Simulation summary

PBE predicts that O on the N site (O(N)) (site 1 of 4) in GaAl₃N₄ (space group Pm) (1 of 16 replaced) has an energy of substitution of -0.55 eV.

PBEsol predicts that Cl on the S site (Cl(S)) in Hf₂SSe₂Te (space group P3m1) (+1.2% biaxial strain in the (0001) plane (indexed on the ordered cell), 1 in 4) (remark: doubtful: it includes the strain energy of another functional's geometry) has an energy of substitution of 0.12 eV.

PET-OMat-S (machine-learned potential) gives As on the Si site (As(Si)) (11-fold site) in Fe₃Al₂Si₃ (space group P1̄) (1 of 12 replaced) an energy of substitution of 1.03 eV.

PBEsol gives Sb on the Te site (Sb(Te)) in altaite (PbTe) (1 of 16 replaced) (remark: doubtful) an energy of substitution of 1.10 eV.

PBEsol gives Ge on the B site (Ge(B)) in CsBe₂BO₃F₂ (space group R32) (1 of 4 replaced) (remark: doubtful: it includes the strain energy of another functional's geometry) an energy of substitution of 4.56 eV.

PBE predicts that Ga on the Si site (Ga(Si)) (site 2 of 3) in V₂Si₃C₅ (space group P3m1) (1 of 12 replaced) has an energy of substitution of 1.57 eV.

PBEsol predicts that Li substituting for Mg in Mg3Ni3As4 (space group R3m) (1 in 9) has an energy of substitution of -0.15 eV.

PBEsol predicts that S on the C site (S(C)) (next to 6 Ta) in Ta₂TiC₃ (space group P3̄m1) (1 of 12 replaced) has an energy of substitution of 1.55 eV.

MACE-MPA-0 (machine-learned potential) predicts that C on the N site (C(N)) (site 3 of 4) in GeSi₂N₄ (space group R3m) (1 of 16 replaced) has an energy of substitution of 2.57 eV.

PBE gives In substituting for Au in hcp Au (space group P63/mmc) (1 in 36) an energy of substitution of -0.39 eV.

SevenNet-l3i5+D3(BJ) (machine-learned potential) gives Zn substituting for Cd in CdHgS2 (space group P-4m2) (1 in 8) an energy of substitution of -0.31 eV.

LDA predicts that Ge on the Bi site (Ge(Bi)) in SnBiSbTe₄ (space group R3m) (1 of 4 replaced) (remark: doubtful: it includes the strain energy of another functional's geometry) has an energy of substitution of 0.34 eV.